{"formula": "NiCu", "sg": "Pm-3m", "xc": "DFT-PBE", "volume [Å³/atom]": 11.4}
{"formula": "SmZnSi", "sg": "P4/nmm", "xc": "MACE-MPA-0 (machine-learned potential)", "volume [Å³/atom]": 20.0}